* Ba2SrSn3O9 (Cmmm): DFT (PBEsol) density 6.904 g/cm³, mean distance to the nearest neighbour 2.215 Å, lattice constant a 5.807 Å, lattice constant b 17.41 Å, lattice constant c 4.104 Å, mean distance from the Sn site to its 6 nearest neighbours 2.052 Å
* Ta6Zr6PdPt3 (R3), on the lattice of Ta6Nb6PdPt3: DFT (r2SCAN) density of states within about 0.4 eV of the Fermi level 0.606 states/eV per atom
* V2InO6 (C2/m), +1.5% biaxial strain in the (001) plane: DFT (r2SCAN) volume 12 Å³ per atom
* MnCo3Ga2 (P-3m1): DFT (PBEsol) volume 11 Å³ per atom
* Ni7Al (I4/mmm): DFT (PBEsol) lowest optical phonon at the zone centre (negative if imaginary) 156.4 cm⁻¹
* C10H4N2S2 (P-1): r2SCAN+D3(BJ) calculated smallest direct gap 2.227 eV
* In5PSb4 (I-4), at 3 GPa: DFT (r2SCAN) shear modulus (Hill average) 24.96 GPa, Young's modulus (Hill average) 65.93 GPa, elastic constant C11 88.90 GPa, elastic constant C12 44.09 GPa, elastic constant C13 50.58 GPa
* C4H20B4Cl2N2O6 (P-1), at 3 GPa: HSE06+D3 lattice constant a 4.721 Å, lattice constant b 8.511 Å, lattice constant c 8.731 Å, density 1.664 g/cm³, mean distance to the nearest neighbour 1.148 Å, shortest distance from Cl to its first shell of neighbours 2.022 Å